DFT results

AlN in the NaCl (B1) structure containing 4.17% calcium and 4.17% zirconium on the metal sites, zero stress, one Al₄₄Ca₂Zr₂N₄₈ special quasirandom structure (SQS) by HSE06 on r2SCAN+rVV10 geometries (remark: not checked against measurements) -> valence band edge relative to the wurtzite VBM, with levels aligned at the anions 0.55 eV, conduction-band offset relative to the wurtzite phase, aligned at the anions -0.37 eV
cation-vacancy-compensated O-doped zinc blende Al₀.₇₅Sc₀.₂₅N (O on 12.5% of anion sites, vacancies on 4.17% of cation sites), zero stress, one Al₃₄Sc₁₂N₄₂O₆ special quasirandom structure (SQS) by HSE06 on r2SCAN+rVV10 geometries (remark: not checked against measurements) -> valence band edge relative to the wurtzite VBM, with levels aligned at the anions 0.33 eV, conduction-band offset relative to the wurtzite phase, aligned at the anions -0.79 eV
AlN in the NaCl (B1) structure containing 16.7% calcium and 16.7% titanium on the metal sites, zero stress, one Al₃₂Ca₈Ti₈N₄₈ special quasirandom structure (SQS) by HSE06 on r2SCAN+rVV10 geometries (remark: not checked against measurements) -> valence band edge relative to the wurtzite VBM, with levels aligned at the anions 0.13 eV, conduction-band offset relative to the wurtzite phase, aligned at the anions -0.20 eV
layered hexagonal (held flat) GaN with Zn on 12.5% of the cation sites and compensating vacancies on 4.17% of the N sites, stress-free, one quasi-random Ga42Zn6N46 cell by HSE06 on r2SCAN+rVV10 geometries (remark: not checked against measurements) -> valence band edge relative to the wurtzite VBM, with levels aligned at the anions 0.27 eV, conduction-band offset relative to the wurtzite phase, aligned at the anions -0.12 eV
zincblende Al₀.₆₇Sc₀.₃₃N with 8.33% Y cation substitution, zero stress, one Al₂₈Sc₁₆Y₄N₄₈ special quasirandom structure (SQS) by HSE06 on r2SCAN+rVV10 geometries (remark: not checked against measurements) -> valence band edge relative to the wurtzite VBM, with levels aligned at the anions 0.00 eV, conduction-band offset relative to the wurtzite phase, aligned at the anions -0.66 eV
planar-constrained hexagonal h-AlN with 12.5% of the cations replaced by Sc, zero stress, one Al₄₂Sc₆N₄₈ special quasirandom structure (SQS) by HSE06 on r2SCAN+rVV10 geometries (remark: not checked against measurements) -> valence band edge relative to the wurtzite VBM, with levels aligned at the anions 1.27 eV, conduction-band offset relative to the wurtzite phase, aligned at the anions -0.28 eV
zinc blende GaN with Dy on 33.3% of the cation sites, stress-free, one quasi-random Ga32Dy16N48 cell by HSE06 on r2SCAN+rVV10 geometries (remark: not checked against measurements; 4f levels left out) -> valence band edge relative to the wurtzite VBM, with levels aligned at the anions 0.01 eV, conduction-band offset relative to the wurtzite phase, aligned at the anions -0.07 eV
rock salt Al0.75Sc0.25N with Ga on 16.7% of the cation sites, stress-free, one quasi-random Al28Sc12Ga8N48 cell by HSE06 on r2SCAN+rVV10 geometries (remark: not checked against measurements) -> valence band edge relative to the wurtzite VBM, with levels aligned at the anions 0.92 eV, conduction-band offset relative to the wurtzite phase, aligned at the anions -0.70 eV